Calculations on the reaction Ru(dmbd)(CO)3* → Ru(CO)3* + dmbd* on Ru(0001) precovered with 0.6 dmbd per nm² (1.59 nm² cell, dmbd: 2,3-dimethylbutadiene) with rev-vdW-DF2 (remark: this method missed its lab check on clean surfaces' barriers; DFT didn't follow the whole path) yield a transition-state level on the energy profile, with the gas-phase reactant as zero of -2.37 eV.

Calculations on Ge on Mo's site at the top of the slip by 1/2[1-11] on (110) in Mo (Im-3m) with PBEsol on r2SCAN geometries (remark: not checked against measurements) yield a ΔE$_{seg}$ (site adjacent to the fault plane, nearest position, negative = segregation favored) of -0.689 eV.

Calculations on the band of the As-H stretch of AsH2 bonded to Ge (2 modes per cell) at the reacting site after the step AsH3(g) → AsH2* + H* (at two bonded surface atoms (bare Ge and bare Ge)) on Ge(110) covered with hydrogen except at the reacting site (1.4 nm² per periodic cell) with r2SCAN+rVV10 (remark: the product may have lower forms) yield an intensity-weighted centroid of the harmonic frequencies of 2191 cm⁻¹, an anharmonicity-corrected wavenumber (Morse model) of 2114 cm⁻¹ and a harmonic frequency with H replaced by D of 1560 cm⁻¹.

With HISS, we obtain for interstitial O near the interface of amorphous Al2O3 on amorphous InGaZn4O7 (5.4 Å into the amorphous Al2O3 from interface 2, bonded to 1 O at charge +2, bonded to 4 Al at charge -2) (remark: one site in one model; the defect moves or rebonds away from this site; its depth differs with its charge; the same calculation in HSE06 missed its lab check) an effective Hubbard correlation energy U of the defect at charge 0 of 2.30 eV.

Calculations on a neutral Be atom on Ga's site in H-passivated GaN(0001) (2×2) surface with N adatoms (in-plane supercell area 1.05 nm²) with r2SCAN+rVV10 (remark: the polar slab has an unscreened field) yield a Bader charge of the Be atom (in the top atomic layer (a covered site)) of 1.72 e and a Bader charge of the Be atom (in the fifth atomic layer) of 1.73 e.

With RPBE//r2SCAN+rVV10, we obtain for the etch step (*Si)2(*SiCl)SnCl + HCl(g) → (*Si)(*SiCl)SnCl2 + *SiH (HCl breaking the Sn-Si back bond; Sn in place of the reacting Si atom) on (2×1) Si(100) with one chlorine atom chemisorbed on each atom of the surface dimers (A$_{cell}$ = 1.18 nm²) (remark: r2SCAN+rVV10 missed its lab check on barriers; a higher saddle may lie on the way; a lower path may exist) a reaction barrier measured from the adsorbed initial state of 2.04 eV, an E(TS) − E(separated reactants) of 2.07 eV, a reverse activation energy of 1.13 eV and an effective barrier (largest energy rise from an earlier to a later state along the pathway) of 2.07 eV.

Calculations on a Ga atom (bonded to 5 O; to 4 O without the defect; 3.73 Å from the defect) at an O vacancy (charge 0; the missing O was bonded to 3 In and 1 Ga; nearest metals Ga at 1.5 Å, In at 1.8 Å, In at 2.4 Å, In at 3.3 Å and Ga at 3.3 Å) in amorphous In-Ga oxide (In:Ga = 3:1) with DFT (r2SCAN) (remark: not checked against measurements; a learned potential made the glass; with the core hole its sign may differ) yield a Ga 1s binding energy shift in the initial-state approximation, relative to the Ga mean in the pristine film of 0.35 eV and an initial-state Ga 1s core-level binding energy shift relative to the same atom in the defect-free structure of 0.29 eV.

With scalar-relativistic r2SCAN, we obtain for an isolated neutral He–Pt atom pair (lowest electronic state located, positive if the negative end points away from Pt) an electric dipole moment at an internuclear distance of 0.8 Å of 1.17 D, an electric dipole moment at an internuclear distance of 0.9 Å of 1.04 D, an electric dipole moment at an internuclear distance of 1 Å of 0.92 D, an electric dipole moment at an internuclear distance of 1.1 Å of 0.80 D, an electric dipole moment at an internuclear distance of 1.2 Å of 0.69 D and an electric dipole moment at an internuclear distance of 1.3 Å of 0.58 D.